DFT results

Q: What does DFT (LDA) give for NbMnCoAl (F4̄3m, No. 216) (-1% biaxial strain in the (001) plane)?
A: The wavenumber of the lowest-lying optical phonon at the Brillouin zone centre (negative if imaginary) is 229.8 cm-1.

Task: estimate the DFT-PBE result for Ni2Ti2N3F3 (R3) (+2% biaxial strain in the (0001) plane).
Answer: εzz (z normal to the (0001) plane) -1.660 %

Q: What does DFT-r2SCAN give for Fe3CoMn3 (Cm) (remark: doubtful)?
A: The atomic volume is 10 A^3/atom.

Task: estimate the LAK result for KLaHf₂O₆ (I4̄2m, No. 121).
Answer: calculated bandgap 4.7 eV

Task: estimate the DFT-r2SCAN result for Cd₃SeTe₂ (P3m1, No. 156) (+1% uniaxial strain along [0001]).
Answer: E_strained − E_unstrained 0.548 meV atom⁻¹ and σ (uniaxial, tension positive) 0.586 GPa

Task: estimate the rSCAN result for NbW₂Mo₂ (Fmm2, No. 42) (+1.5% biaxial strain in the (001) plane, other dimensions held).
Answer: density of states within about 0.2 eV of the Fermi energy 0.455 states/eV per atom

Q: What does HSE06@PBE give for Ga₂AlAs₃ (Imm2, No. 44) (+1% biaxial strain in the (001) plane)?
A: The calculated minimum direct band gap is 1.554 eV.

Task: estimate the rev-vdW-DF2 result for Ge₂SbScTe₅ (P3m1, No. 156) (+2% uniaxial strain along [1-100]) (remark: doubtful).
Answer: conduction-band effective mass 0.16 m₀

Q: What does DFT-r2SCAN give for NbMo (Pm3̄m, No. 221)?
A: The density of states within about 0.2 eV of the Fermi energy is 0.555 states/eV per atom, the mean carrier speed at the Fermi energy is 8.741 10⁵ m/s, the shear modulus (VRH average) is 78.34 GPa, the VRH Young's modulus is 210.7 GPa, the second-order elastic constant C11 is 389.9 GPa and the second-order elastic constant C12 is 144.6 GPa.

Task: estimate the DFT-PBEsol result for Mg₂Sb₂O₇ (C2/m, No. 12).
Answer: conduction-band effective mass 0.33 m₀

Q: What does DFT-PBE give for Sn₂GeSi (C2/m, No. 12)?
A: The atomic volume is 29 A^3/atom.

Q: What does MACE-MPA-0 (machine-learned potential) give for Sr₂RuSnO₆ (Fm3̄m, No. 225)?
A: The bulk modulus is 145 GPa.